Simulation summary

With DFT (r2SCAN), we obtain for Y4MgCu3 (Pmmm) a width of hyperbolic range of 0.00 eV and a mean interband ε2 from 800 to 2500 nm of 34.
Calculations on InSb2Te (C2/m) with r2SCAN+rVV10 yield a width of hyperbolic range of 0.00 eV and a mean interband ε2 from 800 to 2500 nm of 46.
With r2SCAN+rVV10, we obtain for Ag2BaSb2 (P4/nmm) a width of hyperbolic range of 0.59 eV and a mean interband ε2 from 800 to 2500 nm of 11.
Calculations on Sn3CaBa (P42/mmc) with DFT (r2SCAN) yield a width of hyperbolic range of 0.00 eV and a mean interband ε2 from 800 to 2500 nm of 24.
Calculations on Zn3Sc2Ge3 (Pmmm) with DFT (r2SCAN) yield a width of hyperbolic range of 0.00 eV and a mean interband ε2 from 800 to 2500 nm of 49.
Calculations on CuNi3La3 (Cmcm) with DFT (r2SCAN) yield a width of hyperbolic range of 0.00 eV and a mean interband ε2 from 800 to 2500 nm of 44.
With DFT (r2SCAN), we obtain for CuRhSrSb2 (P4/nmm) a width of hyperbolic range of 0.00 eV and a mean interband ε2 from 800 to 2500 nm of 24.
Calculations on BiRh2BaSb (P21/m) with DFT (r2SCAN) yield a width of hyperbolic range of 0.00 eV and a mean interband ε2 from 800 to 2500 nm of 35.
Calculations on Ga2Li2KGe2 (R-3m) with DFT (r2SCAN) yield a width of hyperbolic range of 0.00 eV and a mean interband ε2 from 800 to 2500 nm of 5.5.
Calculations on Y2Au4Ga3Ge (P-4m2) with DFT (r2SCAN) yield a width of hyperbolic range of 0.00 eV and a mean interband ε2 from 800 to 2500 nm of 27.
Calculations on Al8LaSr3 (R3m) with DFT (r2SCAN) yield a width of hyperbolic range of 0.00 eV and a mean interband ε2 from 800 to 2500 nm of 43.
With r2SCAN+rVV10, we obtain for YSr3Te4 (Cmmm) a width of hyperbolic range of 0.00 eV and a mean interband ε2 from 800 to 2500 nm of 0.89.